DFT results

Within r2SCAN+rVV10, C₁₄H₁₄F₃NO₂ [P-1, No. 2] is found to have a hole effective mass along [110] of 1.1 mₑ and a hole mass along an axis tilted 11° from [1−10] of 2.5 mₑ. Na₆SeO₆ [R-3, No. 148] was studied in DFT-r2SCAN, where its effective hole mass parallel to the ab plane equals 16 mₑ and its hole effective mass along c equals 27 mₑ. Within r2SCAN+rVV10, Ag2InAlSe4 [I-4] is found to have an effective hole mass parallel to the ab plane of 1.2 mₑ and a hole effective mass along c of 0.77 mₑ. Within r2SCAN+U, InCr₂VO₆ [R3, No. 146] is found to have an effective hole mass parallel to the ab plane of 41 mₑ. Within DFT-r2SCAN, Sr₂CeThN₄ [P2/m, No. 10] is found to have a mh* along b of 0.84 mₑ, a hole effective mass at 8° from the normal to the bc plane of 0.94 mₑ and a hole effective mass at 8° from the c axis of 1.8 mₑ. NaGaP [C2/m, No. 12] was studied in DFT-r2SCAN, where its hole mass along an axis tilted 22° from [10−1] equals 0.34 mₑ, its mh* along b equals 0.95 mₑ and its hole mass along an axis tilted 4° from [101] equals 1.6 mₑ. Within DFT-r2SCAN, Na₃Er(PO₄)₂ [C2/m, No. 12] is found to have a mh* along b of 2.4 mₑ and a hole effective mass along c of 4.0 mₑ. Within r2SCAN+rVV10, TlHgIBr₂ [P2₁/m, No. 11] is found to have a hole effective mass along c of 0.55 mₑ, a hole effective mass along a* of 4.3 mₑ and a mh* along b of 6.2 mₑ. TiV₃O₈ [Cc, No. 9] was studied in r2SCAN+U, where its mh* along b equals 2.0 mₑ and its a-axis hole effective mass equals 3.2 mₑ. Within r2SCAN+rVV10, Ga₂SbTe₄Cl₇ [P2₁/c, No. 14] is found to have an a-axis hole effective mass of 0.63 mₑ, an effective hole mass along the ab-plane normal of 19 mₑ and a mh* along b of 39 mₑ. gillardite (Cu₃Ni(OH)₆Cl₂) was studied in r2SCAN+U, where its effective hole mass parallel to the ab plane equals 8.6 mₑ and its hole effective mass along c equals 11 mₑ. RbNa3Ga4Se6 [C2/m] was studied in r2SCAN+rVV10, where its hole mass 8° off the ab-plane normal equals 0.33 mₑ, its mh* along b equals 1.5 mₑ and its hole effective mass mh* at 8° from [100] equals 2.6 mₑ.